Computed values

Ti₃Pd₂(001) surface in P4/mmm
functional: DFT (r2SCAN)
surface energy: 1.88 J/m²